Computed values

Crystal, System, Theory, Remark, Thermodynamic transition level ε(+4/+2) referenced to the valence band maximum of monoclinic HfO2 [eV]
complex of one oxygen vacancy and 2 hydrogen atoms near the m-HfO2(001)/a-SiO2 interface, 0.7 Å into the monoclinic HfO2 from interface 1, r2SCAN, one site in one model; the passivant doesn't stay bonded at the defect; a nearby site is lower; a lower state of another sort isn't counted; its depth differs with its charge; the same calculation in HSE06 missed its lab check, 1.53